Task: estimate the GGA-PBEsol result for CuNiO5P (C2/m, No. 12) (compare: mixture).
Answer: PBEsol band gap 0.00 eV

Task: estimate the GGA-PBEsol result for AlBN2 (P21/c, No. 14) (compare: mixture).
Answer: PBEsol band gap 3.30 eV

Q: What does GGA-PBEsol give for Y3Ag3Sn2Se8 (R-3m) (compare: mixture)?
A: The PBEsol band gap is 0.42 eV.

Task: estimate the GGA-PBEsol result for PdCs2Br3Cl (Amm2, No. 38) (compare: mixture).
Answer: PBEsol band gap 1.50 eV

Task: estimate the GGA-PBEsol result for Br2O3 (P1) (compare: elements).
Answer: PBEsol band gap 2.05 eV

Task: estimate the GGA-PBEsol result for NiCuO2 (P3121, No. 152) (compare: mixture).
Answer: PBEsol band gap 0.00 eV
Experimentally, NiCuO2 (phase not stated) has a band gap of 2.4 eV (sol-gel film, grain size 115 nm).

Task: estimate the GGA-PBEsol result for palmierite-type Nb2Ba3O8 (R-3m, No. 166) (compare: mixture).
Answer: PBEsol band gap 4.55 eV

Q: What does GGA-PBEsol give for Ca(ClO4)2 (Fddd) (compare: mixture)?
A: The PBEsol band gap is 5.30 eV.

Q: What does GGA-PBEsol give for RhAu2ZnO4 (P2/m, No. 10) (compare: mixture)?
A: The PBEsol band gap is 0.00 eV.

Task: estimate the GGA-PBEsol result for Sn7In2 (R-3m, No. 166) (compare: mixture).
Answer: PBEsol band gap 0.00 eV

Q: What does GGA-PBEsol give for Al3Mg8Ag3S14 (P21, No. 4) (compare: mixture)?
A: The PBEsol band gap is 2.53 eV.

Q: What does GGA-PBEsol give for Ni2HoGe2 (I4/mmm, No. 139) (compare: elements) (remark: 4f levels left out)?
A: The PBEsol band gap is 0.00 eV.

Task: estimate the GGA-PBEsol result for ordered Cs0.5Rb0.5Au (C2/c, No. 15) (compare: mixture).
Answer: PBEsol band gap 1.18 eV

Q: What does GGA-PBEsol give for Ba2SrV2O8 (R-3m) (compare: mixture)?
A: The PBEsol band gap is 3.74 eV.

Task: estimate the GGA-PBEsol result for Cs2LiScBr6 (Fm-3m) (compare: structure).
Answer: PBEsol band gap 3.01 eV

Task: estimate the GGA-PBEsol result for KLi6AsSe2 (R-3m) (compare: mixture).
Answer: PBEsol band gap 1.90 eV